DFT results

At the PBEsol ΔSCF on r²SCAN+rVV10 geometries level, a surface Al atom (bonded to 3 N, and to Cl of the adsorbate; 0.1 Å above the adsorbate-free surface's top heavy atom) beside the adsorbed product of the step MoO2Cl2 → MoO2Cl* + Cl* on clean (101̄0) surface of AlN (surface coverage 1.08 nm⁻²) (remark: its lab check passed, but had no case like this; the product may have lower forms) shows an Al 2p3/2 CLS relative to the substrate component of 0.91 eV.
At the r²SCAN ΔSCF on r²SCAN+rVV10 geometries level, a surface Al atom (bonded to F and 4 O, and to Cl of the adsorbate; 1.8 Å below the adsorbate-free surface's top heavy atom) beside intact adsorbed SiMe3Cl on amorphous Al₂O₃ surface with F at an areal density of 7.2 atoms/nm² (surface coverage 0.90 nm⁻²) (remark: its lab check passed, but had no case like this; one small patch, and a learned potential made the glass; the surface is metastable, as it has a lower form) shows an Al 2p3/2 CLS relative to the substrate component of 0.69 eV, an initial-state contribution to the Al 2p3/2 core-level shift relative to the substrate peak of 0.70 eV and a ΔBE_final(Al 2p3/2) vs. substrate peak of -0.01 eV.